Calculated properties

GdVO4 (space group I41/amd), Eu substituting for Gd, 1 in 6
functional: DFT (PBEsol)
lattice constant a: 7.195 Å
lattice parameter c: 6.296 Å
average distance from the dopant site to its 8 nearest neighbors: 2.398 Å
change in cell volume per atom: 0.261 %

LiMgBN$_2$ (space group No. 119), O at the N position (O$_\text{N}$), 1 in every 18 substituted
functional: r2SCAN meta-GGA
lattice constant a: 3.803 Å
lattice parameter c: 8.781 Å
mean nearest-neighbor distance d$_{NN}$ of the dopant site: 1.315 Å
change in cell volume per atom: 0.862 %

rutile GeO2 (space group P42/mnm), Be substituting for Ge, 1 in 8
functional: r2SCAN meta-GGA
lattice constant a: 4.398 Å
lattice parameter c: 2.848 Å
average distance from the dopant site to its 6 nearest neighbors: 1.853 Å
change in cell volume per atom: -1.356 %

Hf$_2$Se$_3$ (space group No. 11)
functional: r2SCAN meta-GGA
lattice constant a: 6.722 Å
b-axis lattice constant: 3.765 Å
lattice parameter c: 9.444 Å

ZrSn$_2$S$_6$ (space group No. 162)
functional: HSE06+D3
lattice constant a: 6.349 Å
lattice parameter c: 6.119 Å
calculated density: 4.050 g cm⁻³
⟨d$_{NN}$⟩: 2.559 Å
mean interlayer distance: 6.119 Å

ordered Hg$_{0.75}$Zn$_{0.25}$S (space group No. 215), Cd at the Zn position (Cd$_\text{Zn}$), 1 in every 4 substituted
functional: r2SCAN meta-GGA
lattice constant a: 5.819 Å
average distance from the dopant site to its 4 nearest neighbors: 2.540 Å
change in cell volume per atom: 1.629 %

Cd$_2$Hg$_2$STe$_3$ (space group No. 160), Cl at the S position (Cl$_\text{S}$), 1 in every 4 substituted
functional: r2SCAN meta-GGA
lattice constant a: 4.606 Å
lattice parameter c: 44.01 Å
average distance from the dopant site to its 4 nearest neighbors: 3.071 Å
change in cell volume per atom: 2.435 %

RaB$_2$SnO$_6$ (space group No. 148), N at the O position (N$_\text{O}$), 1 in every 18 substituted
functional: HSE06 hybrid DFT
lattice constant a: 5.078 Å
lattice parameter c: 18.09 Å
mean nearest-neighbor distance d$_{NN}$ of the dopant site: 1.432 Å
change in cell volume per atom: 0.814 %